Simulation summary

Compound	Space group	Functional	Magnetic moment per atom [Bohr magnetons per atom]
FePd2Ga	P4/mmm, No. 123	DFT (PBEsol)	0.77
MnFeCo2Ni4	Pmm2, No. 25	DFT (PBEsol)	1.36